r²SCAN+rVV10 predicts that orthorhombic BaAg2GeSe4 in I222 has a magnetic moment of 0.00 μB/atom.
r²SCAN gives LiYS2 in R-3m a m_e* of 0.49 m_0.
r²SCAN predicts that hexagonal potassium calcium carbonate fluoride (KCa(CO3)F) in P-6m2 has an ion-clamped dielectric constant of 2.33, a frequency of the lowest-lying optic mode at the zone centre of 122 cm^-1, a frequency of the highest optical mode at the Γ point (LO–TO splitting included) of 1556 cm^-1 and a mean wavenumber of the polar vibrational modes of 164 cm^-1.
r²SCAN, harmonic gives hexagonal WNiP2 in P6_3/mmc (element: Ni) a single-axis r.m.s. atomic displacement √⟨u²⟩ of Ni at T = 298 K (r2SCAN meta-GGA) of 0.07 Å.
r²SCAN gives monoclinic CsHTe·H2O in Cm a V/N of 23.9 Å³/atom.
r²SCAN+rVV10 predicts that Rb2NaBiCl6 in Fm-3m has a ρ_calc of 3.35 g cm⁻³, a signed distance to the hull of all other phases (positive above) of 34 meV/atom and a cohesive energy of 3.19 eV/atom.
HSE gives orthorhombic lead palladium oxide (PbPdO2) in Imma a calculated band gap of 1.02 eV.
r²SCAN gives tetragonal CaAu3Ge in P4/nmm a magnetic moment of 0.00 μB/atom.